First-principles data

AM05 run on Ti4Rh5Al intermetallic in P4/mmm, (110) face, 8.2 Å slab finished: computed band gap = 0.00 eV
DFT-r2SCAN run on KTlHgSnTe4 in I222 finished: computed band gap = 1.05 eV
HSEsol run on (11-20)-oriented YAlCO surface in R-3m, 6.9 Å slab finished: computed band gap = 2.13 eV
r²SCAN+D3(BJ) run on magnesium pyrovanadate in C2/m finished: computed band gap = 2.87 eV
DFT (LDA) run on Rb2CdPb intermetallic in Cmcm (remark: doubtful: the result may owe much to the strain of another method's geometry) finished: computed band gap = 0.00 eV
DFT-HSE06 run on CsSnSb in C2/m, (110) surface, 8.4 Å film finished: computed band gap = 0.77 eV
DFT-HSE06 run on (11-20)-oriented B8 aluminum phosphide surface, 5.4 Å slab finished: computed band gap = 0.00 eV [lab value: bulk AlP (F-43m): band gap 2.45 eV (300 K)]
DFT-HSE06 run on Al2B2N3As in Cm finished: computed band gap = 0.00 eV
DFT-PBEsol run on (001)-oriented calcium carbonate surface in P-1, 6.2 Å slab finished: computed band gap = 4.52 eV
r²SCAN+D3(BJ)-ATM run on Ag3Cu in P4/nmm finished: computed band gap = 0.00 eV
DFT-HSE06 run on TiIrCoAl intermetallic in P4mm, (110) face, 4.3 Å slab finished: computed band gap = 0.00 eV
DFT (LDA) run on Al2GeSe in I-42d, (110) surface, 4.1 Å film finished: computed band gap = 1.32 eV
r²SCANh run on barium metasilicate in R-3m finished: computed band gap = 5.32 eV
r²SCAN+SOC run on Ag5SnSe6 (silver tin selenide) in C2/m, (010) face, 5.8 Å slab finished: computed band gap = 0.00 eV
DFT-HSE06 run on Sc5PtAu4 intermetallic in P4/mmm, (110) face, 9.4 Å slab finished: computed band gap = 0.00 eV
DFT-HSE06 run on Al5Si (aluminum silicide) in P-62m, (10-10) face, 12.7 Å slab finished: computed band gap = 0.00 eV
DFT-HSE06 run on Mn2ZrGe2 in I4/mmm, (100) surface, 3.8 Å film finished: computed band gap = 0.00 eV
DFT-r2SCAN run on Cr2CoB2 (chromium cobalt boride) in P4/mbm, (101) face, 7.8 Å slab finished: computed band gap = 0.00 eV
HISS run on Ba2ZnSn intermetallic in P21/m, (010) face, 12.0 Å slab finished: computed band gap = 0.28 eV
HSEsol run on Hf4NbN4 (hafnium niobium nitride) in I4/m, (001) face, 4.5 Å slab finished: computed band gap = 0.00 eV
DFT-HSE06 run on ScZrTi2P2 (scandium zirconium titanium phosphide) in I4mm, (100) face, 7.3 Å slab finished: computed band gap = 0.00 eV
HISS+SOC run on BaZn2Si2 (barium zinc silicide) in I4/mmm finished: computed band gap = 0.00 eV
HSEsol run on Sc2InN3 (scandium indium nitride) in Pmmn, (010) face, 6.8 Å slab finished: computed band gap = 2.16 eV
HSEsol+SOC run on W4MoS7Se3 in Cm, sheet, 1 layer finished: computed band gap = 1.95 eV
HSE12s run on Fe4PtNi intermetallic in Pmmm, (110) face, 8.3 Å slab finished: computed band gap = 0.00 eV
r²SCAN+SOC run on HfZr2TiN4 (hafnium zirconium titanium nitride) in P3m1, (11-20) face, 7.7 Å slab finished: computed band gap = 0.00 eV
HSE03 run on Pt2Cu5 intermetallic in C2/c finished: computed band gap = 0.00 eV
DFT (LDA) run on Sb6S4Se2Te3 in Cm, atomically thin sheet, 2-layer finished: computed band gap = 0.24 eV
DFT-r2SCAN run on UIr3 intermetallic in Pm-3m, (111) face, 9.2 Å slab finished: computed band gap = 0.00 eV [lab value: bulk UIr3 (AuCu3 type, Pm-3m): band gap 0 eV (a metal, no gap)]
DFT-HSE06 run on Ti4GaSn intermetallic in P-6m2, (11-20) face, 6.9 Å slab finished: computed band gap = 0.00 eV
DFT-HSE06 run on Au2In6Sn in P-3m1, (10-10) surface, 4.0 Å film finished: computed band gap = 0.00 eV
DFT-HSE06 run on ScAlN2 (scandium aluminum nitride) in P4/nmm finished: computed band gap = 1.29 eV